compound; space group; case; method; remark; separation of the copper–iodine neighbours most extended by the load at 60% applied tensile strain [Å]; separation of the copper–iodine neighbours most extended by the load at 62.5% applied tensile strain [Å]; separation of the copper–iodine neighbours most extended by the load at 65% applied tensile strain [Å]; separation of the copper–iodine neighbours most extended by the load at 67.5% applied tensile strain [Å]; separation of the copper–iodine neighbours most extended by the load at 70% applied tensile strain [Å]
CuI; F-43m; in tension along [100], other stresses relaxed; r2SCAN; past the first instability in r2SCAN; 3.070; 3.099; 3.129; 3.157; 3.185